Calculated properties

LiCu2 in P-3m1 was studied in PBE+D3(BJ), where its formation energy per atom equals -0.03 eV/atom.